Simulation summary

PdBrCl (space group P3m1); HSE; theoretical minimum direct band gap: 2.40 eV
Hf₂Zr₃GaAl₃ (space group P6₃/mcm); r²SCAN; formation energy from the elements: -0.5 eV per atom
U₉C₃P₂S₄ (space group P-3m1); r²SCAN; volume: 20 Å³ per atom
Li₂CaMgF₆ (space group R3); r2SCAN0; volume: 11 Å³ per atom
Mg5NiMnO8 (space group Immm); GGA-PBE; net magnetic moment μ: 0.3 Bohr magnetons per atom
LiSrSb (space group Pnma); r2SCAN+rVV10; formation energy from the elements: -1.1 eV per atom
CsAlS₂ (space group C2/c); r2SCAN+rVV10; net magnetic moment μ: 0.0 Bohr magnetons per atom
Ni2Te (space group Cmcm); r2SCAN+rVV10; volumetric mass density: 7.79 g cm⁻³; E_coh per atom: 4.18 eV per atom; DOS at the Fermi level: 0.693 per eV per atom